Calculated properties

r2SCAN on HSE06 geometries run on HfZrO4 [Pc, no. 7], W-La pair (W(Hf)–La(Hf)), polar orthorhombic phase, Hf and Zr in alternate (001) planes, charge -1, spin 1, about C1 symmetry, nucleus: Zr with 7 O at 2.03 to 2.26 Å, 3.45 Å from the atom with the most spin (remark: hardly checked against measurements for such a metal; the isotropic part lacks core polarization; in a test radical the isotropic part was over 25% off the all-electron value) finished: axial ⁹¹Zr hyperfine coupling b (A∥ = a + 2b) = -0.28 MHz
DD-PBE0 on HSE06 geometries run on m-ZrO2, Ti-N pair (Ti(Zr)–N(O)), charge +2, spin 1/2, on the O site with 3 Zr at a mean 2.09 Å, about C1 symmetry, nucleus: Zr with 6 O at 2.05 to 2.27 Å and 1 N at 2.37 Å, 2.37 Å from the atom with the most spin (remark: hardly checked against measurements for such a metal; the isotropic part lacks core polarization) finished: axial ⁹¹Zr hyperfine coupling b (A∥ = a + 2b) = 0.36 MHz
PBEsol on HSE06 geometries run on zircon-type ZrSiO4, N-La pair (N(O)–La(Zr)), charge +1, spin 1/2, about C1 symmetry, nucleus: Zr with 8 O at 2.08 to 2.33 Å, 4.25 Å from the atom with the most spin (remark: a lower, rearranged state exists; the isotropic part lacks core polarization) finished: axial ⁹¹Zr hyperfine coupling b (A∥ = a + 2b) = -3.11 MHz